TiSnTaS₆ (titanium tin tantalum sulfide), two-dimensional crystal, both in-plane lattice constants changed by +3.6%; r²SCAN; average nearest-neighbor distance: 2.429 Å; vertical distance between the top and bottom atoms: 2.711 Å; shortest Ti–neighbor distance in the first coordination shell: 2.413 Å; maximum first-shell bond length around titanium: 2.581 Å